Calculated properties

Q: What does DFT (LDA) give for the (110) face of tetragonal AuMgSr2 in P4/mmm, tetragonal (film thickness 10.8 Å)?
A: The D(E) averaged from about 0.2 eV below to about 0.2 eV above E_F is 0.755 states/eV per atom.

Q: What does DFT (r2SCAN) give for the (100) surface of AgCu2Al in Pmmn (6.4 Å film) (remark: doubtful)?
A: The D(E) averaged from about 0.2 eV below to about 0.2 eV above E_F is 0.424 states/eV per atom.

Q: What does hybrid DFT (HSE06) give for the (001) surface of RhPt3In in Cmcm (5.9 Å film) (remark: doubtful)?
A: The D(E) averaged from about 0.2 eV below to about 0.2 eV above E_F is 0.622 states/eV per atom.

Q: What does MS-B86bl give for trigonal Ga2Mn2Si in P-3m1, trigonal?
A: The D(E) averaged from about 0.2 eV below to about 0.2 eV above E_F is 0.481 states/eV per atom, the DOS spin polarization near E_F is -11.10 % and the largest atomic spin magnetic moment is 2.305 Bohr magnetons.

Q: What does DFT (r2SCAN) give for the (010) face of orthorhombic CuFe5Ni6 in Cmmm, orthorhombic (film thickness 15.8 Å)?
A: The D(E) averaged from about 0.2 eV below to about 0.2 eV above E_F is 0.659 states/eV per atom, the DOS spin polarization near E_F is -55.87 % and the largest atomic spin magnetic moment is 3.306 Bohr magnetons.

Task: estimate the optB88-vdW result for tetragonal Ge3LaRu in I4mm, tetragonal.
Answer: D(E) averaged from about 0.2 eV below to about 0.2 eV above E_F 0.377 states/eV per atom

Task: estimate the optB88-vdW result for Ti4CuAl3 in R3m.
Answer: D(E) averaged from about 0.2 eV below to about 0.2 eV above E_F 0.819 states/eV per atom

Task: estimate the HISS result for the (100) surface of Sn4PSe3 in I4/mmm (8.7 Å film).
Answer: D(E) averaged from about 0.2 eV below to about 0.2 eV above E_F 0.147 states/eV per atom

Task: estimate the DFT (r2SCAN) result for the (100) surface of YNi2B2C in I4/mmm (3.5 Å film).
Answer: D(E) averaged from about 0.2 eV below to about 0.2 eV above E_F 0.524 states/eV per atom

Q: What does hybrid DFT (HSE06) give for the (010) face of orthorhombic In2La3 in Immm, orthorhombic (film thickness 3.7 Å)?
A: The D(E) averaged from about 0.2 eV below to about 0.2 eV above E_F is 1.018 states/eV per atom.

Q: What does hybrid DFT (HSE06) give for the (10-10) surface of Y4Zn3Al in R-3m (7.2 Å film)?
A: The D(E) averaged from about 0.2 eV below to about 0.2 eV above E_F is 0.736 states/eV per atom.

Q: What does r²SCAN+SOC give for the (110) face of tetragonal AuPt3Zn2 in P4/mmm, tetragonal (film thickness 10.1 Å) (remark: doubtful)?
A: The D(E) averaged from about 0.2 eV below to about 0.2 eV above E_F is 0.322 states/eV per atom.

Task: estimate the HISS result for the (100) surface of CuClI in P-1 (8.1 Å film).
Answer: D(E) averaged from about 0.2 eV below to about 0.2 eV above E_F 0.727 states/eV per atom

Task: estimate the hybrid DFT (HSE06) result for a (100)-oriented slab of As5Sc4Ti (slab thickness ca. 8 Å, Miller indices {310} referred to the underlying cubic lattice).
Answer: D(E) averaged from about 0.2 eV below to about 0.2 eV above E_F 0.315 states/eV per atom

Task: estimate the HISS result for the (110) surface of Ba4Mg3Ag in P4/mmm (11.9 Å film).
Answer: D(E) averaged from about 0.2 eV below to about 0.2 eV above E_F 0.815 states/eV per atom

Q: What does hybrid DFT (HSE06) give for a (0001) film of Fe2Co2Ge (about 12 Å thick (on the ordered crystal's own axes), with Ru for the outermost Fe)?
A: The D(E) averaged from about 0.2 eV below to about 0.2 eV above E_F is 0.343 states/eV per atom, the DOS spin polarization near E_F is -20.69 % and the largest atomic spin magnetic moment is 3.042 Bohr magnetons.